DFT results

formula & case & functional & remark & Gibbs energy barrier at 80 °C (largest rise from the reactants or any minimum reached first) [kJ/mol] & log10 of the Eyring rate per bond in s⁻¹ (80 °C, 1 mol/L of etchant) \\
\hline
OH⁻ attack on a Ge(SiH$_3$)$_2$(OH)-SiH$_3$ cluster representing SiGe with Ge–Si bond rupture in aqueous medium & 3 extra explicit H2O, [etchant] = 1 M, direct route, no adduct & ωB97M-V/SMD//B3LYP-D4 & this method missed its lab check; the change with temperature is unreliable; ωB97M-V's barriers for Ge and SiGe are far above those from measured etch rates & 97.6 & -1.6 \\